Computed values

crystal & case & functional & remark & result \\
\hline
Ru(0001) with a quarter monolayer of atomic oxygen adsorbed at hcp hollows in a (2×2) arrangement & Cl atom (in Cl4W; bonded to W) of reacted WCl6 (split into Cl4W (on O and Ru) and 2 × Cl (on Ru)), surface coverage 0.99 nm⁻² & r2SCAN ΔSCF on r2SCAN+rVV10 geometries & its lab check passed, but had no case like this; other products may be lower & binding energy of the Cl 2p3/2 photoemission line (zero at the Fermi level, calibrated using one measured line) 197.79 eV \\
zinc-blende ZnS(110) at 1 ML H$_{2}$S (one per top Zn), a third of it split into SH and H & Cl atom (bonded to Zn of the surface; accepting 2 H bonds from S) of reacted HCl (split into Cl (on Zn) and H (on S)), surface coverage 0.82 nm⁻² & r2SCAN ΔSCF on r2SCAN+rVV10 geometries & its lab check passed, but had no case like this; the surface is metastable, as it has a lower form; other products may be lower & Cl 2p3/2 binding energy (referenced to the vacuum level of the adsorbate-free surface, calibrated to one measured line) 202.85 eV \\